Simulation summary

ZrRu3C (Pm-3m), holes by r2SCAN + spin-orbit coupling (remark: The undoped crystal's own electrons and holes change the coefficient by 10 μV/K or more up to 10²¹ per cm³ at 300 K, up to 10²¹ at 600 K and up to 10²¹ at 900 K, and the second set's often at heavier doping and lower temperature too. Those values hang on the overlap, and on giving electrons and holes the same relaxation time. r2SCAN can close a real gap. HSE06 gives these bands no gap) -> Seebeck coefficient at 900 K (doping 1e+18 per cm³) 2 μV/K, Seebeck coefficient at 900 K (doping 1e+19 per cm³) 2 μV/K, Seebeck coefficient at 900 K (doping 1e+20 per cm³) 2 μV/K, Seebeck coefficient at 900 K (doping 1e+21 per cm³) 2 μV/K
MgHg2S3 (Imm2), electrons by r2SCAN + spin-orbit coupling -> Seebeck coefficient at 900 K (doping 1e+18 per cm³) -392 μV/K, Seebeck coefficient at 900 K (doping 1e+19 per cm³) -209 μV/K, Seebeck coefficient at 900 K (doping 1e+20 per cm³) -77 μV/K
BaP3 (C2/m, monoclinic), n-type carriers by r2SCAN + spin-orbit coupling (remark: The undoped crystal's own electrons and holes change the coefficient by 10 μV/K or more up to 10¹⁹ per cm³ at 900 K, and the second set's often at heavier doping and lower temperature too. Those values hang on the gap, and on giving electrons and holes the same relaxation time. r2SCAN usually makes a gap too narrow. HSE06 gives these bands a gap of 1.16 eV) -> Seebeck coefficient at 900 K (doping 1e+18 per cm³) -345 μV/K, Seebeck coefficient at 900 K (doping 1e+19 per cm³) -374 μV/K, Seebeck coefficient at 900 K (doping 1e+20 per cm³) -194 μV/K, Seebeck coefficient at 900 K (doping 1e+21 per cm³) -60 μV/K
Se2S (C2, monoclinic), mobile holes (h⁺) by HSE06 + spin-orbit coupling -> Seebeck coefficient at 900 K (doping 1e+18 per cm³) 718 μV/K, Seebeck coefficient at 900 K (doping 1e+19 per cm³) 520 μV/K, Seebeck coefficient at 900 K (doping 1e+20 per cm³) 322 μV/K, Seebeck coefficient at 900 K (doping 1e+21 per cm³) 134 μV/K
LaYO2(O2) (Cm), holes by HSE06 + spin-orbit coupling -> Seebeck coefficient at 900 K (doping 1e+18 per cm³) 854 μV/K, Seebeck coefficient at 900 K (doping 1e+19 per cm³) 656 μV/K, Seebeck coefficient at 900 K (doping 1e+20 per cm³) 458 μV/K, Seebeck coefficient at 900 K (doping 1e+21 per cm³) 261 μV/K
Ag2Bi2O2SeS (P4mm, tetragonal), mobile holes (h⁺) by HSE06 + spin-orbit coupling -> Seebeck coefficient at 900 K (doping 1e+18 per cm³) 534 μV/K, Seebeck coefficient at 900 K (doping 1e+19 per cm³) 536 μV/K, Seebeck coefficient at 900 K (doping 1e+20 per cm³) 344 μV/K, Seebeck coefficient at 900 K (doping 1e+21 per cm³) 167 μV/K
ZnGaAlTe4 (I-4, tetragonal), n-type carriers by HSE06 + spin-orbit coupling -> Seebeck coefficient at 900 K (doping 1e+18 per cm³) -553 μV/K, Seebeck coefficient at 900 K (doping 1e+19 per cm³) -358 μV/K, Seebeck coefficient at 900 K (doping 1e+20 per cm³) -191 μV/K, Seebeck coefficient at 900 K (doping 1e+21 per cm³) -104 μV/K
CaTi(BO3)2 (R-3, rhombohedral), n-type carriers by r2SCAN + spin-orbit coupling (remark: The electrons are so heavy that they may hop rather than move in bands, which the calculation assumes) -> Seebeck coefficient at 900 K (doping 1e+18 per cm³) -915 μV/K, Seebeck coefficient at 900 K (doping 1e+19 per cm³) -716 μV/K, Seebeck coefficient at 900 K (doping 1e+20 per cm³) -518 μV/K, Seebeck coefficient at 900 K (doping 1e+21 per cm³) -319 μV/K
SrSnF4 (P4/nmm, tetragonal), n-type carriers by r2SCAN + spin-orbit coupling -> Seebeck coefficient at 900 K (doping 1e+18 per cm³) -673 μV/K, Seebeck coefficient at 900 K (doping 1e+19 per cm³) -474 μV/K, Seebeck coefficient at 900 K (doping 1e+20 per cm³) -276 μV/K, Seebeck coefficient at 900 K (doping 1e+21 per cm³) -89 μV/K
Sr3GeO (Pnma, orthorhombic), mobile holes (h⁺) by r2SCAN + spin-orbit coupling (remark: The undoped crystal's own electrons and holes change the coefficient by 10 μV/K or more up to 10¹⁸ per cm³ at 600 K and up to 10¹⁹ at 900 K, and the second set's often at heavier doping and lower temperature too. Those values hang on the gap, and on giving electrons and holes the same relaxation time. r2SCAN usually makes a gap too narrow. HSE06 gives these bands a gap of 0.70 eV) -> Seebeck coefficient at 900 K (doping 1e+18 per cm³) 107 μV/K, Seebeck coefficient at 900 K (doping 1e+19 per cm³) 362 μV/K, Seebeck coefficient at 900 K (doping 1e+20 per cm³) 213 μV/K, Seebeck coefficient at 900 K (doping 1e+21 per cm³) 75 μV/K
LaHO (P4/nmm, tetragonal), n-type carriers by HSE06 + spin-orbit coupling -> Seebeck coefficient at 900 K (doping 1e+18 per cm³) -584 μV/K, Seebeck coefficient at 900 K (doping 1e+19 per cm³) -388 μV/K, Seebeck coefficient at 900 K (doping 1e+20 per cm³) -204 μV/K, Seebeck coefficient at 900 K (doping 1e+21 per cm³) -97 μV/K
Sr-åkermanite (Sr2MgSi2O7) (P-421m), electrons by HSE06 + spin-orbit coupling -> Seebeck coefficient at 900 K (doping 1e+18 per cm³) -535 μV/K, Seebeck coefficient at 900 K (doping 1e+19 per cm³) -338 μV/K, Seebeck coefficient at 900 K (doping 1e+20 per cm³) -157 μV/K
Sc(IO3)3 (R-3), electrons by HSE06 + spin-orbit coupling -> Seebeck coefficient at 900 K (doping 1e+18 per cm³) -777 μV/K, Seebeck coefficient at 900 K (doping 1e+19 per cm³) -578 μV/K, Seebeck coefficient at 900 K (doping 1e+20 per cm³) -380 μV/K, Seebeck coefficient at 900 K (doping 1e+21 per cm³) -185 μV/K
Cs3AlGe2O7 (C2/c, monoclinic), mobile holes (h⁺) by HSE06 + spin-orbit coupling (remark: The holes are so heavy that they may hop rather than move in bands, which the calculation assumes) -> Seebeck coefficient at 900 K (doping 1e+18 per cm³) 848 μV/K, Seebeck coefficient at 900 K (doping 1e+19 per cm³) 650 μV/K, Seebeck coefficient at 900 K (doping 1e+20 per cm³) 452 μV/K, Seebeck coefficient at 900 K (doping 1e+21 per cm³) 253 μV/K
ordered GaSb0.5P0.5 (P-4m2, tetragonal), n-type carriers by HSE06 + spin-orbit coupling -> Seebeck coefficient at 900 K (doping 1e+18 per cm³) -461 μV/K, Seebeck coefficient at 900 K (doping 1e+19 per cm³) -316 μV/K, Seebeck coefficient at 900 K (doping 1e+20 per cm³) -163 μV/K
Na2HPO3 (P21/c), holes by r2SCAN + spin-orbit coupling (remark: The holes are so heavy that they may hop rather than move in bands, which the calculation assumes) -> Seebeck coefficient at 900 K (doping 1e+18 per cm³) 860 μV/K, Seebeck coefficient at 900 K (doping 1e+19 per cm³) 661 μV/K, Seebeck coefficient at 900 K (doping 1e+20 per cm³) 463 μV/K, Seebeck coefficient at 900 K (doping 1e+21 per cm³) 264 μV/K
Ba2Bi2O7 (Imma, orthorhombic), mobile holes (h⁺) by r2SCAN + spin-orbit coupling (remark: The undoped crystal's own electrons and holes change the coefficient by 10 μV/K or more up to 10¹⁸ per cm³ at 600 K and up to 10²⁰ at 900 K, and the second set's often at heavier doping and lower temperature too. Those values, of which some even have their sign reversed, hang on the gap, and on giving electrons and holes the same relaxation time. r2SCAN usually makes a gap too narrow. HSE06 gives these bands a gap of 1.47 eV) -> Seebeck coefficient at 900 K (doping 1e+18 per cm³) -270 μV/K, Seebeck coefficient at 900 K (doping 1e+19 per cm³) 82 μV/K, Seebeck coefficient at 900 K (doping 1e+20 per cm³) 364 μV/K, Seebeck coefficient at 900 K (doping 1e+21 per cm³) 177 μV/K
HfS2 (P63/mmc), electrons by r2SCAN + spin-orbit coupling -> Seebeck coefficient at 900 K (doping 1e+18 per cm³) -694 μV/K, Seebeck coefficient at 900 K (doping 1e+19 per cm³) -502 μV/K, Seebeck coefficient at 900 K (doping 1e+20 per cm³) -307 μV/K, Seebeck coefficient at 900 K (doping 1e+21 per cm³) -136 μV/K
Li2B2Se5 (C2/c, monoclinic), n-type carriers by r2SCAN + spin-orbit coupling -> Seebeck coefficient at 900 K (doping 1e+18 per cm³) -637 μV/K, Seebeck coefficient at 900 K (doping 1e+19 per cm³) -440 μV/K, Seebeck coefficient at 900 K (doping 1e+20 per cm³) -247 μV/K, Seebeck coefficient at 900 K (doping 1e+21 per cm³) -84 μV/K
BaYGaS4 (P2_1/m, monoclinic), n-type carriers by HSE06 + spin-orbit coupling -> Seebeck coefficient at 900 K (doping 1e+18 per cm³) -573 μV/K, Seebeck coefficient at 900 K (doping 1e+19 per cm³) -376 μV/K, Seebeck coefficient at 900 K (doping 1e+20 per cm³) -188 μV/K
full-Heusler Ru2TiGe, mobile holes (h⁺) by HSE06 + spin-orbit coupling -> Seebeck coefficient at 900 K (doping 1e+18 per cm³) 338 μV/K, Seebeck coefficient at 900 K (doping 1e+19 per cm³) 338 μV/K, Seebeck coefficient at 900 K (doping 1e+20 per cm³) 165 μV/K
Sr3Ti2O5F4 (I4/mmm), holes by HSE06 + spin-orbit coupling -> Seebeck coefficient at 900 K (doping 1e+18 per cm³) 710 μV/K, Seebeck coefficient at 900 K (doping 1e+19 per cm³) 511 μV/K, Seebeck coefficient at 900 K (doping 1e+20 per cm³) 314 μV/K, Seebeck coefficient at 900 K (doping 1e+21 per cm³) 124 μV/K
Ba4Ti3O10 (Fmm2, orthorhombic), n-type carriers by r2SCAN + spin-orbit coupling -> Seebeck coefficient at 900 K (doping 1e+18 per cm³) -716 μV/K, Seebeck coefficient at 900 K (doping 1e+19 per cm³) -518 μV/K, Seebeck coefficient at 900 K (doping 1e+20 per cm³) -321 μV/K, Seebeck coefficient at 900 K (doping 1e+21 per cm³) -150 μV/K
KAuSe2 (P4/mbm, tetragonal), mobile holes (h⁺) by r2SCAN + spin-orbit coupling (remark: The undoped crystal's own electrons and holes change the coefficient by 10 μV/K or more up to 10¹⁹ per cm³ at 900 K, and the second set's often at heavier doping and lower temperature too. Those values, of which some even have their sign reversed, hang on the gap, and on giving electrons and holes the same relaxation time. r2SCAN usually makes a gap too narrow. HSE06 gives these bands a gap of 1.60 eV) -> Seebeck coefficient at 900 K (doping 1e+18 per cm³) -35 μV/K, Seebeck coefficient at 900 K (doping 1e+19 per cm³) 501 μV/K, Seebeck coefficient at 900 K (doping 1e+20 per cm³) 350 μV/K, Seebeck coefficient at 900 K (doping 1e+21 per cm³) 174 μV/K